First-principles data

At the optB88-vdW level, a (11-20)-oriented surface of WC-type NbN (slab thickness = 10.3 Å) (remark: doubtful: it includes the strain energy of another functional's geometry) shows a surface energy of 3.25 J/m^2.
At the MACE-MPA-0 (machine-learned potential) level, the (11-20) surface of LaYO3 [P3m1] (3.8 Å film) shows a surface energy of 0.93 J/m^2.
According to WC, a (0 0 1)-oriented surface of TlCl [Fm-3m] (slab thickness = 13.1 Å) (remark: doubtful: it includes the strain energy of another functional's geometry) has a surface energy of 0.07 J/m^2.
At the PET-OMat-S (machine-learned potential) level, a (11-20)-oriented surface of MgGeN2 [R-3m] (slab thickness = 5.9 Å) shows a surface energy of 1.60 J/m^2.
At the MS2 level, the (0001) surface of α-Ti [P63/mmc] (4.6 Å film) (remark: doubtful: it includes the strain energy of another functional's geometry) shows a surface energy of 2.18 J/m^2. As measured, Ti (P63/mmc) has a mean surface energy of 1.7 J/m².
According to SevenNet-l3i5 (machine-learned potential), a (1 0 0)-oriented surface of Ti5WC6 [C2/m] (slab thickness = 12.8 Å) has a surface energy of 1.83 J/m^2.
At the PET-OMat-S (machine-learned potential) level, a (11-20)-oriented surface of YTeCl [P6_3mc] (slab thickness = 8.5 Å) shows a surface energy of 0.35 J/m^2.
At the MACE-MPA-0 (machine-learned potential) level, a (0 1 0)-oriented surface of NiPtGeSi [Pmc2_1] (slab thickness = 5.9 Å) shows a surface energy of 1.53 J/m^2.